r2SCAN with HSE06 band edges gives a Sn_Ga center in Ba4Ga2O7 (No. 14) (site 4e at 0.07 0.07 0.2) (remark: further charges may be stable) an E_ZPL (hole capture, initial charge -1) of 3.14 eV, a Franck-Condon shift dFC for capture of a hole by a center of charge -1 of 1.20 eV, an avg. phonon energy (h⁺ capture at q = -1) of 44 meV, a lower bound on the Huang–Rhys factor S for hole capture in charge state -1 of 27.3, a classical NMP hole-capture barrier (initial charge state -1) of 0.78 eV and an emission peak energy for radiative hole capture in charge state -1 of 1.94 eV.